Calculated properties

DFT-PBEsol gives monoclinic Al$_{5}$N$_{2}$Sb$_{2}$As (space group C2, #5) a mean atomic volume of 18.4 Å^3/atom.
rSCAN gives orthorhombic SiGe (space group Pmma, #51) (-1% biaxial strain in the (100) plane) a mean atomic volume of 21.1 Å^3/atom.
DFT-PBE predicts that W3N8 (space group Cmmm) (+1% biaxial strain in the (100) plane) has a mean atomic volume of 12.5 Å^3/atom.
GFN1-xTB (tight binding) predicts that rhombohedral Ti$_{4}$MoN$_{5}$ (space group R$\bar{3}$m, #166) has a mean atomic volume of 9.6 Å^3/atom.